Computed values

YNbO4(22-1)/CaMg2As2(0001) heterojunction, lattice match 2
functional: r2SCAN+rVV10 with HSE06 band edges
valence offset (film less substrate): -3.79 eV
conduction offset (film less substrate): -0.448 eV

F-43m ZnSe(100) on P4/nmm BiOCl(001)
functional: r2SCAN+rVV10 with HSE06 band edges
valence offset (film less substrate): 2.74 eV
conduction offset (film less substrate): 1.72 eV